DFT results

According to r2SCAN meta-GGA, Mg2IrGe2 in C2/m has a mean Bader basin volume (Mg) of 6.4 Å³, a mean Bader basin volume (Ir) of 28.7 Å³ and a mean Bader basin volume (Ge) of 24.0 Å³.
According to r²SCAN+U+rVV10, MnSeO₄·5H₂O in P-1 has a mean Bader basin volume (Mn) of 10.0 Å³, a mean Bader basin volume (H) of 1.8 Å³, a mean Bader basin volume (Se) of 8.5 Å³ and a mean Bader basin volume (O) of 17.2 Å³.
At the r²SCAN+rVV10 level, K₃GeTe₃ in C2/c shows a mean Bader basin volume (K) of 23.6 Å³, a mean Bader basin volume (Ge) of 20.2 Å³ and a mean Bader basin volume (Te) of 55.0 Å³.
According to r²SCAN+rVV10, CeSbOS2 in P21/m has a mean Bader basin volume (Ce) of 17.7 Å³, a mean Bader basin volume (Sb) of 22.0 Å³, a mean Bader basin volume (O) of 11.9 Å³ and a mean Bader basin volume (S) of 25.5 Å³.
At the r2SCAN meta-GGA level, Sc₂ZrAlO (scandium zirconium aluminum oxide) in P4/mmm shows a mean Bader basin volume (Sc) of 12.2 Å³, a mean Bader basin volume (Zr) of 18.8 Å³, a mean Bader basin volume (Al) of 30.3 Å³ and a mean Bader basin volume (O) of 11.0 Å³.
According to r2SCAN meta-GGA, La₂Ge₅ (lanthanum germanide) in Cmmm has a mean Bader basin volume (La) of 22.7 Å³ and a mean Bader basin volume (Ge) of 24.1 Å³.
At the r2SCAN meta-GGA level, TiCu₄ZnAl₂ intermetallic in I4₁/amd shows a mean Bader basin volume (Ti) of 10.0 Å³, a mean Bader basin volume (Cu) of 16.2 Å³, a mean Bader basin volume (Zn) of 12.4 Å³ and a mean Bader basin volume (Al) of 8.9 Å³.
According to r²SCAN+rVV10, RbInSn₂Cl₆ (rubidium indium tin chloride) in C2/c has a mean Bader basin volume (Rb) of 28.6 Å³, a mean Bader basin volume (In) of 31.1 Å³, a mean Bader basin volume (Sn) of 27.2 Å³ and a mean Bader basin volume (Cl) of 32.8 Å³.